DFT results

Q: What does r2SCAN with independent particles and HSE06's gap, at long wavelengths give for Na5AsSe4Br2 (Amm2, orthorhombic)?
A: The static birefringence Δn (IPA) is 0.058 and the n(0) (IPA) is 1.99.

Experimentally, ZnGeN2 (Pna21) has a refractive index of 2.46 (film, at 632.8 nm, along c, ellipsometry).
Q: What does r2SCAN with independent particles and HSE06's gap, at long wavelengths give for orthorhombic ZnGeN2?
A: The static birefringence Δn (IPA) is 0.017 and the n(0) (IPA) is 2.23.

Q: What does r2SCAN with independent particles and HSE06's gap, at long wavelengths give for Li8TaO6 (P-1, triclinic)?
A: The static birefringence Δn (IPA) is 0.045 and the n(0) (IPA) is 1.84.

Task: estimate the r2SCAN+rVV10 with independent particles and HSE06's gap, at long wavelengths result for ZnMnIn4S8 (Cm, monoclinic).
Answer: static birefringence Δn (IPA) 0.097 and n(0) (IPA) 2.42

Q: What does r2SCAN+rVV10 with independent particles and HSE06's gap, at long wavelengths give for HgIn4P4S (Cm, monoclinic)?
A: The static birefringence Δn (IPA) is 0.099 and the n(0) (IPA) is 2.98.

Task: estimate the r2SCAN with independent particles and HSE06's gap, at long wavelengths result for Ca2SnO4 (Pbam, orthorhombic).
Answer: static birefringence Δn (IPA) 0.035 and n(0) (IPA) 1.86

In the lab, CaMoO4 (I41/a) shows a size of the birefringence of 0.011 (powellite, at 589 nm) and a refractive index of 1.974 (powellite, tetragonal, at 589 nm).
Q: What does r2SCAN with independent particles and HSE06's gap, at long wavelengths give for powellite (CaMoO4)?
A: The static birefringence Δn (IPA) is 0.058 and the n(0) (IPA) is 2.03.

Task: estimate the r2SCAN+U with independent particles and r2SCAN+U's gap, at long wavelengths result for Gd2W3O12 (Pbcn).
Answer: static birefringence Δn (IPA) 0.006 and n(0) (IPA) 1.76

Task: estimate the r2SCAN+rVV10 with independent particles and HSE06's gap, at long wavelengths result for Ba4Ag4Si2Te9 (Pbam, orthorhombic).
Answer: static birefringence Δn (IPA) 0.090 and n(0) (IPA) 2.94

Q: What does r2SCAN+rVV10 with independent particles and HSE06's gap, at long wavelengths give for Ca3Al3N5 (P-1, triclinic)?
A: The static birefringence Δn (IPA) is 0.033 and the n(0) (IPA) is 2.13.

Q: What does r2SCAN with independent particles and HSE06's gap, at long wavelengths give for SrZrO3 (Pnma)?
A: The static birefringence Δn (IPA) is 0.010 and the n(0) (IPA) is 1.98.